Calculated properties

Q: What does HISS give for a substitutional Br impurity at the O site in m-HfO$_2$ (at the O site with 3 Hf neighbors (average distance 2.08 Å), spin moment 1 μB in the 0 charge state and 0 μB in the -1 charge state) (remark: such values missed their lab check)?
A: The vertical defect-to-conduction-band transition energy, initial charge -1 is 1.02 eV.

Task: estimate the HISS result for S on O's site next to a vacancy of O in alpha-quartz SiO2 (P3221) (net spin 1 μB at charge -1 and 0 μB at charge -2, in a metastable form at charge -1) (remark: the same atoms are lower as another defect; it has rearranged away from the named sites; such values missed their lab check).
Answer: vertical defect-to-conduction-band transition energy, initial charge -2 4.45 eV and vertical emission energy for radiative hole capture at charge state -2 4.53 eV